Simulation summary

EuYCuSeS2 (space group Cmcm)
functional: HSE06
theoretical Eg^dir: 1.51 eV

NdPdScTe3 (space group P21/m)
functional: r2SCAN+rVV10
Nd 5d PDOS per atom integrated over occupied states: 2.1
Pd 4d PDOS per atom integrated over occupied states: 9.4
DOS-weighted average of E − EF over occupied Pd 4d states: -2.70 eV
Sc 3d PDOS per atom integrated over occupied states: 1.8
DOS-weighted average of E − EF over occupied Sc 3d states: -2.78 eV
Te 5s PDOS per atom integrated over occupied states: 1.7

ErCo3B2 (space group P6/mmm)
functional: r2SCAN
Er 5d PDOS per atom integrated over occupied states: 2.3
DOS-weighted average of E − EF over occupied Er 5d states: -2.90 eV
Co 3d PDOS per atom integrated over occupied states: 7.8
DOS-weighted average of E − EF over occupied Co 3d states: -2.12 eV
B 2p PDOS per atom integrated over occupied states: 2.6
DOS-weighted average of E − EF over occupied B 2p states: -3.96 eV

Hf6PtZn5 (space group Immm)
functional: r2SCAN
resistivity × MFP, worst axis: 27.1 ×10⁻¹⁶ Ω m²

Sr2MnCmO6 (space group P21/c)
functional: r2SCAN+U
Sr 4d partial density of states at the Fermi level per eV per Sr atom: 0.009
Mn 3d partial density of states at the Fermi level per eV per Mn atom: 0.12
N_6d(EF) of curium in states/(eV·Cm atom): 0.019
N_5f(EF) of curium in states/(eV·Cm atom): 1.34
O 2p partial density of states at the Fermi level per eV per O atom: 0.25

Ca2NiPtSn4 (space group Amm2)
functional: r2SCAN
stiffness matrix element C44: 29.0 GPa
stiffness matrix element C55: 19.5 GPa
stiffness matrix element C66: 57.0 GPa

Au2Ga3 (space group P-3m1)
functional: r2SCAN
shortest Au–Ga distance: 2.60 angstrom

MnAg5Au6 (space group Immm)
functional: r2SCAN
Mn 3d PDOS per atom integrated over occupied states: 5.4
DOS-weighted average of E − EF over occupied Mn 3d states: -3.68 eV
Ag 4d PDOS per atom integrated over occupied states: 9.9
DOS-weighted average of E − EF over occupied Ag 4d states: -4.71 eV
Au 5d PDOS per atom integrated over occupied states: 9.8
DOS-weighted average of E − EF over occupied Au 5d states: -4.50 eV

Nb4Co5Sb5 (space group I-4)
functional: HSE06
theoretical E_gap: 1.5 eV

LaY2ScS6 (space group R3)
functional: r2SCAN+rVV10
ΔE_hull: 95 meV per atom
cohesive energy: 5.89 eV atom⁻¹
density: 3.68 g/cc

CuZn2 (space group Cmcm)
functional: r2SCAN
width of the hyperbolic region: 0.00 eV
average imaginary part of the interband relative permittivity (800–2500 nm): 12

HgCoNpO6 (space group P-31c)
functional: HSE06
theoretical Eg^dir: 2.03 eV
theoretical fundamental gap including spin–orbit effects: 1.63 eV
theoretical lowest direct bandgap including spin-orbit interaction: 1.63 eV